Simulation summary

Calculations on V_O near the interfaces of a HfO$_{2}$/SiO$_{2}$ bilayer on Si(001) (1.1 Å into the amorphous SiO2 from interface 1, the upper (001) face of Si against SiO2, total charge 0, reaction: Si-Si + HF → Si-F + H-Si) with r2SCAN + transition-state theory with a kT/h prefactor (remark: one path at one site in one model; may include a change elsewhere in the stack; not checked against measurements) yield a log10(k$_{f}$/s⁻¹) with zero-point energy correction at 125 °C of 3.2, a log10(k$_{f}$/s⁻¹) with zero-point energy correction at 400 °C of 7.4, a common logarithm of the zero-point-corrected back-reaction rate in s⁻¹ at 125 °C of -29.8 and a common logarithm of the zero-point-corrected back-reaction rate in s⁻¹ at 400 °C of -12.1.
Calculations on an O atom (bonded to 2 In, 1 Ga and 1 Zn; 2.85 Å from the defect) at interstitial H (charge -1; as a hydroxyl; nearest metals Zn at 2.5 Å, Zn at 2.5 Å, Zn at 2.6 Å, In at 2.7 Å and In at 2.7 Å) in amorphous oxide with a metal composition of In:Ga:Zn = 2:1:3 with HSE06 on r2SCAN geometries (remark: such values missed their lab check; a learned potential made the glass; metals trap two of the electrons, and in HSE06 such forms are almost never as stable as charge +1; includes a lasting rearrangement of the glass) yield a ¹⁷O quadrupolar coupling constant C_Q of -1.57 MHz.
Calculations on the gas-phase reaction Si(OtBu)4 + NH3 → Si(NH2)(OtBu)3 + tBuOH with PBE0-D3(BJ) (remark: not checked against measurements; the barrier from the reactants' complex may be much higher) yield a H$_{TS}$ − ΣH(separated reactants) at 298 K, one step of 154.2 kJ mol⁻¹ and an entropy of the transition state relative to the separated reactants at 298 K and 1 bar, single step of -158 J/(mol K).
With PBE0-D3(BJ) on r2SCAN+rVV10 geometries, we obtain for the reaction Si-CH3 + HF → Si-F + CH4 of one molecule with one Si-CH3 bond in hydrogenated a-SiC containing 42 atom % H (Si$_{40}$C$_{44}$H$_{60}$ supercell) (single typical site: bond length 1.88 Å, Si under attack with 1 H and 3 C neighbors, departing C with 3 H and 1 Si neighbors at 109°, 111° and 115° to the bond) (remark: the same calculation in r2SCAN+rVV10 missed its lab check on reaction energies; the glass is a bond-switching model) an energy of reaction (referenced to the free gas and pristine glass, with the byproduct desorbed to the gas phase, negative when favorable) of -1.52 eV.
With optB88-vdW//rev-vdW-DF2, we obtain for the reaction Co(CH3CH(CH2)CH3)Cl* → CoCl* + CH3CH(CH2)CH3* on Al/Co-terminated CoAl(110) (remark: the same calculation in rev-vdW-DF2 missed its lab check; the program warned about an electronic state) a barrier height from the adsorbed reactant to the transition state of 0.18 eV.
Calculations on an In atom (neighbours O at 2.07, 2.09, 2.14, 2.18 and 2.28 Å; nearest metal Ga at 2.88 Å; 2.44 Å from the defect) at interstitial H (charge +1; as a hydroxyl; nearest metals Zn at 2.4 Å, Ga at 2.4 Å, In at 2.4 Å, Ga at 2.8 Å and In at 2.8 Å) in amorphous oxide with a metal composition of In:Ga:Zn = 1:2:1 with r²SCAN (remark: such values missed their lab check, which had only other elements; a learned potential made the glass) yield a ¹¹⁵In NQCC (C_Q) of 309 MHz and a quadrupolar asymmetry of 0.86.
Calculations on the gas-phase dissociative ionization e⁻ + PhCHO → C7H5O (SMILES O=[C]c1ccccc1) + H⁺ + 2 e⁻ (parent molecule: benzaldehyde) with B2GP-PLYP-D3(BJ)//ωB97X-D3(BJ) (remark: this method's mean absolute error is over its lab check's limit) yield a reaction threshold energy from thermochemistry at 0 K of 17.33 eV.
With HSE06, we obtain for interstitial O in amorphous In-Zn oxide (In:Zn = 1:1) (at a site where it rests at charge 0 as a peroxide ion, with O bonded to Zn at 2.02 Å, In at 2.24 Å, and O bonded to In at 2.19 Å, In at 2.32 Å, Fermi level at the conduction band minimum, against ½O2) (remark: a learned potential made the glass; not checked against measurements, and a related check on crystals missed; a single hole may be bound too weakly; one site in one model; includes a lasting rearrangement of the glass) a formation energy of the defect in the -1 charge state of 0.61 eV.
Calculations on an O vacancy in amorphous In-Ga-Zn oxide (In:Ga:Zn = 1:4:1) (174-atom sample no. 2) with DD-PBE0 (remark: a learned potential made the glass; not checked against measurements) yield a thermodynamic (+2/0) level measured downwards from the conduction band minimum, with the site optimized separately for each charge state of 0.55 eV.
Calculations on a short-circuited LaNiO$_{3}$/PbZr$_{0.5}$Ti$_{0.5}$O$_{3}$/LaNiO$_{3}$ (001) capacitor with a tetragonal P4mm film and NiO$_{2}$-terminated electrodes (17 cation planes thick, ending in PbO, ordered alloy, cubic perovskite LaNiO3 strained to fit the film, abrupt single-domain model) with spin-polarized r2SCAN+rVV10 on geometries relaxed without spin (remark: the same calculation in r2SCAN+rVV10 missed its lab check; the electrode is strained by up to 5.1%; sensitive to spin; carriers spilled into the film in r2SCAN+rVV10, so barriers and fields reflect a pinned band edge, not the interface; includes any change in the interface's bonding) yield a change in electron barrier height on polarisation reversal (pointing away from the electrode minus towards it) of 1.22 eV.
Calculations on the gas-phase ion-pair formation e⁻ + Ta(NtBu)Br → Ta(NtBu)⁺ + Br⁻ + e⁻ with PBE0-D3(BJ)//ωB97X-D3(BJ) (remark: not checked against measurements; a ground state's spin is unsure) yield a reaction threshold energy from thermochemistry at 0 K of 7.47 eV.
With r2SCAN+rVV10, we obtain for Ca$_{2}$HfO$_{4}$ in the Ruddlesden-Popper structure (0% biaxially strained (001) film, orthorhombic Pbca) (remark: not checked against measurements) an average Ca–ligand bond length of 2.353 Å, a shortest Ca–ligand distance of 2.241 Å, an effective coordination number of Ca of 5.1, a largest calcium shift from the ideal position of 0.33 Å, an average Hf–ligand bond length of 2.083 Å and a shortest Hf–ligand distance of 2.072 Å.